Calculated properties

Compound  Symmetry  System  Method  Remark  Result
Hf2GaAl3  R-3m  Zr substituting for Hf, 1 in 8  PET-OMat-S (machine-learned potential)  -  substitutional energy -0.32 eV
bct In  -  vanadium at a substitutional site, 1 in every 32 substituted  DFT (r2SCAN)  doubtful: the k-mesh, or the interpolation on it, may be too coarse  cell parameter a 3.200 Å; c lattice constant 5.019 Å
HfTiZnGa  I-4m2, #119  neutral hafnium vacancy, 32-site supercell, all Δμ = 0 relative to the elemental phases  DFT (r2SCAN)  -  E_form 1.71 eV
GeP  R-3m, #166  atomically thin sheet, 3L  DFT (r2SCAN)  -  E_vac − E_CBM 4.73 eV
LiScTi2O6  Pmc21  neutral Li vacancy, 40-atom cell, from the pure elements  DFT (PBEsol)  -  E_form 5.01 eV
Nb3Si2  P4/mbm, #127  -  TPSS  -  density of states within about 0.4 eV of the Fermi energy 0.590 states/eV per atom
Ca2Zn2As3  P-1, #2  -  vdW-DF3-opt1  -  calculated HOMO-LUMO gap 0.135 eV
GaSb  P42/mnm  (001) surface, 4.3 Å film  DFT (r2SCAN)  -  avg. NN distance rNN 2.588 Å; extent of the slab's atomic coordinates along the surface normal 2.745 Å; minimum distance between any two atoms 2.588 Å